PBEsol run on Co2IrTi [P4/mmm, #123], at the lattice parameters of TiIrPt2 finished: total magnetic moment per atom = 0.63 μB per atom
TM run on TiNbO4 [I-4m2] finished: total magnetic moment per atom = 0.11 μB per atom
LDA run on V2MgCl6 [C2/m, #12] (remark: not the ground state) finished: total magnetic moment per atom = 0.67 μB per atom
rVV10 run on DySBr [Pmmn, #59] finished: total magnetic moment per atom = 1.67 μB per atom
HSE06 run on InCo2Ta [Fm-3m, #225] finished: total magnetic moment per atom = 0.60 μB per atom
HSE12s run on MnPtSe4 [P2/m, #10] (remark: not the ground state) finished: total magnetic moment per atom = 0.51 μB per atom
mBEEF run on Co4CuAgAl2 [Cmmm] finished: total magnetic moment per atom = 0.75 μB per atom
OFR2 run on PtCo [Pmma, #51] (remark: not the ground state) finished: total magnetic moment per atom = 0.00 μB per atom [lab value: PtCo (tetragonal, P4/mmm): saturation moment per atom = 1.18 μB (low temperature)]
r2SCAN+rVV10 run on Pt6Co2FeHf3 [C2/m, #12] finished: total magnetic moment per atom = 0.34 μB per atom
HSE06 run on MnEuSbF [Pmmn, #59], at p = 3 GPa finished: total magnetic moment per atom = 0.00 μB per atom
r2SCAN run on LiSmS2 [R-3m] finished: total magnetic moment per atom = 1.25 μB per atom
TASK run on CuSbF6 [R-3, #148] finished: total magnetic moment per atom = 0.01 μB per atom
PBEsol+SOC run on A15 Fe, (001) plane strained biaxially by -1.2% (remark: doubtful: the result may owe much to the strain of another method's geometry) finished: total magnetic moment per atom = 2.25 μB per atom [lab value: unstrained Fe (Im-3m): saturation moment per atom = 2.18 μB (derived from measured magnetisation and density)]
PBEsol run on In3PtCe [I4mm, #107] finished: total magnetic moment per atom = 0.13 μB per atom
LDA+SOC run on TiAs [P-6m2, #187], (0001) plane strained biaxially by -2% finished: total magnetic moment per atom = 0.24 μB per atom
r2SCAN+SOC run on Ni3CuPr2B4 [C222, #21] finished: total magnetic moment per atom = 0.52 μB per atom